Computed values

Crystal; Space group; Functional; Result
MoGe₃P₅; #164; r²SCAN+rVV10; atomic volume 20.1 Å³ per atom
Ni₃HfO₅; #31; r²SCAN+U; net spin moment 0.00 Bohr magnetons per atom
Zr₂WN₄; #194; DFT (r2SCAN); "ρ 8.11 g/cc; cohesive energy 6.77 eV per atom; total DOS at the Fermi energy 0.14 per eV per atom"
Tl₄TiO₄; #14; r²SCAN+rVV10; enthalpy of formation -1.60 eV per atom
MnIrAl₂; #123; DFT (r2SCAN); enthalpy of formation -0.65 eV per atom
indium(III) selenide; #160; r²SCAN+rVV10; net spin moment 0.00 Bohr magnetons per atom
Ga₂MoO₆; #60; DFT (r2SCAN); atomic volume 10.5 Å³ per atom
V₃Fe₂C₂; #139; DFT (r2SCAN); incompressibility 210 GPa
Ti₂SnO₅; #107; r²SCAN+rVV10; computed minimum vertical gap between the valence and conduction bands 0.40 eV
CaAlO₂; #14; DFT (r2SCAN); "ρ 2.65 g/cc; signed distance to the hull of all other phases (positive above) 113 meV/atom; cohesive energy 5.75 eV per atom"
Li9Fe6V(PO4)8; Pm; hybrid DFT (HSE06); enthalpy of formation -2.33 eV per atom
Bi₃TcO₇; #4; DFT (r2SCAN); enthalpy of formation -1.38 eV per atom